## amorphous Ta$_{2}$O$_{5}$ with 4.7 OH/nm², reaction O-[C3H9Si]* + MoCl5 → O-MoCl4* + [C3H9Si]Cl at a full inhibitor layer of (dimethylamino)trimethylsilane (bound by SiMe3(NMe2) + H* → SiC3H9* + C2H7N; 3.9 per nm²), less one molecule per cell,, 1.27 nm² slab cell, gas phase at 10 Pa
transition-state theory on r²SCAN+rVV10 results
remark: not checked against measurements; one patch of a glass that a learned potential made; the slab has a lower form; with estimated vibrations
log10 of the prefactor of the reaction from the adsorbed state in s⁻¹ (400 °C): 12.4

## amorphous SiO$_{2}$ with 4.1 OH/nm², reaction O-[C3H9Si]* + Ru(EtCp)(dmpd) → O-Ru(EtCp)* + [C3H9Si]dmpd (Ru(EtCp)(dmpd) = (2,4-dimethylpentadienyl)(ethylcyclopentadienyl)ruthenium) at a full inhibitor layer of (dimethylamino)trimethylsilane (bound by SiMe3(NMe2) + H* → SiC3H9* + C2H7N; 2.8 per nm²), less one molecule per cell,, 1.45 nm² slab cell, gas phase at 10 Pa
transition-state theory on r²SCAN+rVV10 results
remark: not checked against measurements; a higher saddle may lie on the way; from a constrained structure, not a true saddle; one patch of a glass that a learned potential made; the slab has a lower form; with estimated vibrations
log10 of the prefactor of the reaction from the adsorbed state in s⁻¹ (250 °C): 12.9
log10 of the rate constant of the reaction from the adsorbed state in s⁻¹ (250 °C): -13.5

## bare W(110), reaction Hf(NMe2)4 → Hf(NMe2)3* + NMe2* (Hf(NMe2)4 = tetrakis(dimethylamido)hafnium) at a full inhibitor layer of 1-hexene (bound by BuCHCH2 → C6H11* + ½ H2; 3.4 per nm²), less one molecule per cell,, 1.48 nm² cell, gas at 10 Pa
transition-state theory on r²SCAN+rVV10 results
remark: not checked against measurements; with estimated vibrations
log10 of the prefactor of the reaction from the adsorbed state in s⁻¹ (250 °C): 8.2
log10 of the rate constant of the reaction from the adsorbed state in s⁻¹ (250 °C): -9.4

## amorphous HfO2 with 6.7 OH per nm², reaction Hf(NEtMe)4 → Hf(NEtMe)3* + NEtMe* (Hf(NEtMe)4 = tetrakis(ethylmethylamido)hafnium), 1.19 nm² cell, gas at 10 Pa
transition-state theory on r²SCAN+rVV10 results
remark: this method missed its lab check on sticking probabilities; crowded by its periodic images; includes a rearrangement of the surface; one patch of a glass that a learned potential made; with estimated vibrations
log10 of the prefactor of the reaction from the adsorbed state in s⁻¹ (250 °C): 12.3
log10 of the rate constant of the reaction from the adsorbed state in s⁻¹ (250 °C): 0.1

## Si(100)-(2×1), with one H on each dimer atom, reaction Si-H* + Mo(NtBu)2(NMe2)2 → Si-(Mo(NtBu)2(NMe2)2·H)* (Mo(NtBu)2(NMe2)2 = bis(tert-butylimido)bis(dimethylamido)molybdenum), 2.36 nm² cell, gas at 10 Pa
transition-state theory on r²SCAN+rVV10 results
remark: this method missed its lab check on sticking probabilities; with estimated vibrations
log10 of the prefactor of the reaction from the adsorbed state in s⁻¹ (250 °C): 13.3
log10 of the rate constant of the reaction from the adsorbed state in s⁻¹ (250 °C): 1.3

## bare Ge(100), with buckled dimers (p(2×2)), reaction PH2(tBu) → PH2* + tBu* (PH2(tBu) = (tert-butyl)phosphine), 1.28 nm² cell, gas at 10 Pa
transition-state theory on r²SCAN+rVV10 results
remark: this method missed its lab check on sticking probabilities; a higher saddle may lie on the way; a lower path may exist; a structure isn't fully relaxed; an approximate top, which may be no true saddle; with estimated vibrations
log10 of the prefactor of the reaction from the adsorbed state in s⁻¹ (250 °C): 12.7
log10 of the rate constant of the reaction from the adsorbed state in s⁻¹ (250 °C): -5.9

## Ru(0001) surface with a full monolayer of hydrogen adsorbed at fcc sites, reaction Hf(NMe2)4 → Hf(NMe2)3* + NMe2* (Hf(NMe2)4 = tetrakis(dimethylamido)hafnium), 1.01 nm² slab cell, gas phase at 10 Pa
transition-state theory on r²SCAN+rVV10 results
remark: this method missed its lab check on sticking probabilities; another reaction may be faster; from a constrained structure, not a true saddle; with estimated vibrations
log10 of the prefactor of the reaction from the adsorbed state in s⁻¹ (250 °C): 13.9
log10 of the rate constant of the reaction from the adsorbed state in s⁻¹ (250 °C): 7.6

## uncovered cubic TaN(100) in a distorted form, reaction Ta(NMe2)5 → Ta(NMe2)4* + NMe2* (Ta(NMe2)5 = pentakis(dimethylamido)tantalum) at a full inhibitor layer of acetic acid (bound by AcOH → C2H3O2* + ½ H2; 5.2 per nm²), 1.54 nm² slab cell, gas phase at 10 Pa
transition-state theory on r²SCAN+rVV10 results
remark: not checked against measurements; from a constrained structure, not a true saddle; its electronic state is in doubt; the ideal slab's distortion is peculiar to this cell; with estimated vibrations
log10 of the prefactor of the reaction from the adsorbed state in s⁻¹ (250 °C): 10.2
log10 of the rate constant of the reaction from the adsorbed state in s⁻¹ (250 °C): -31.0

## amorphous WO3 with 4.1 OH per nm² (a model of tungsten's native oxide), carrying the product of O-H* + Mo(MeCp)(CO)2(NO) → O-Mo(CO)2(NO)* + MeCpH, reaction Mo(CO)2(NO)* + H2 → MoH(CO)2(NO)* + H* (with that H on an atom that held the fragment), 1.46 nm² slab cell, gas phase at 10 Pa
transition-state theory on r²SCAN+rVV10 results
remark: not checked against measurements; a lower path may exist; includes a rearrangement of the surface; one patch of a glass that a learned potential made; the path was followed in a higher electronic state; the precursor's own reaction is doubtful; with estimated vibrations
log10 of the prefactor of the reaction from the adsorbed state in s⁻¹ (250 °C): 15.3
log10 of the rate constant of the reaction from the adsorbed state in s⁻¹ (250 °C): 1.3

## Cu(111) (clean surface), reaction AlHMe2 → AlHMe* + Me* (AlHMe2 = hydridodimethylaluminium) at a full inhibitor layer of aniline (bound by aniline → C6H6N* + ½ H2; 5.4 per nm²), 1.48 nm² slab cell, gas phase at 10 Pa
transition-state theory on r²SCAN+rVV10 results
remark: not checked against measurements; an inhibitor lifts off the surface, over an unknown barrier; from a constrained structure, not a true saddle; includes a rearrangement of the surface; other bonds change too; the inhibitors move aside, over an unknown barrier; the top may be a constrained point on the way into the layer; with estimated vibrations
log10 of the prefactor of the reaction from the adsorbed state in s⁻¹ (250 °C): 13.0
log10 of the rate constant of the reaction from the adsorbed state in s⁻¹ (250 °C): 5.0

## model of the native oxide film on cobalt, wurtzite CoO(0001) with bridging OH at a surface density of 5.7 nm⁻², reaction O-H* + HfCl4 → O-HfCl3* + HCl at a full inhibitor layer of (dimethylamino)trimethylsilane (bound by SiMe3(NMe2) + H* → SiC3H9* + C2H7N; 2.8 per nm²), 1.40 nm² slab cell, gas phase at 10 Pa
transition-state theory on r²SCAN+rVV10 results
remark: not checked against measurements; from a constrained structure, not a true saddle; the inhibitors move aside, over an unknown barrier; the top may be a constrained point on the way into the layer; with estimated vibrations
log10 of the prefactor of the reaction from the adsorbed state in s⁻¹ (250 °C): 10.4
log10 of the rate constant of the reaction from the adsorbed state in s⁻¹ (250 °C): -2.2

## amorphous Al$_{2}$O$_{3}$ with 7.2 OH/nm², reaction O-H* + Ru(EtCp)(NC4H4) → O-Ru(NC4H4)* + EtCpH (Ru(EtCp)(NC4H4) = (ethylcyclopentadienyl)(pyrrolyl)ruthenium), 1.11 nm² slab cell, gas phase at 10 Pa
transition-state theory on r²SCAN+rVV10 results
remark: this method missed its lab check on sticking probabilities; a lower path may exist; one patch of a glass that a learned potential made; the slab has a lower form
log10 of the prefactor of the reaction from the adsorbed state in s⁻¹ (250 °C): 11.7
log10 of the rate constant of the reaction from the adsorbed state in s⁻¹ (250 °C): -13.3